{"compound": "tetragonal Hf8Sn(100) surface", "space_group": "I4/mmm", "system": "9.5 Å film", "method": "HSE06", "remark": "doubtful: it includes the strain energy of another functional's geometry", "surface energy γ [J/m2]": 2.12}
{"compound": "LaRhNP", "space_group": "P4/nmm", "system": "(100) surface, 3.9 Å film", "method": "PET-MAD-S 1.6 (machine-learned potential)", "surface energy γ [J/m2]": 1.30}
{"compound": "hexagonal HfV2B6(10-10) surface", "space_group": "P6/mmm", "system": "9.1 Å film", "method": "mBEEF", "remark": "doubtful: it includes the strain energy of another functional's geometry", "surface energy γ [J/m2]": 3.47}
{"compound": "tetragonal LaZn3Si(100) surface", "space_group": "I4mm", "system": "8.3 Å film", "method": "r2SCAN+SOC", "remark": "doubtful: it includes the strain energy of another functional's geometry", "surface energy γ [J/m2]": 1.27}
{"compound": "monoclinic Ta2SnO6(010) surface", "space_group": "C2/m", "system": "3.8 Å film", "method": "HSE06", "surface energy γ [J/m2]": 0.53}
{"compound": "trigonal FeCo4(0001) surface", "space_group": "P-3m1", "system": "20.2 Å film", "method": "HSE06", "remark": "doubtful: it includes the strain energy of another functional's geometry", "surface energy γ [J/m2]": 1.77}
{"compound": "orthorhombic RbSb(001) surface", "space_group": "P2_12_12_1", "system": "6.4 Å film", "method": "r²SCAN", "surface energy γ [J/m2]": 0.17}
{"compound": "rhombohedral MgPb3S4(11-20) surface", "space_group": "R-3m", "system": "4.0 Å film", "method": "PBEsol", "surface energy γ [J/m2]": 0.26}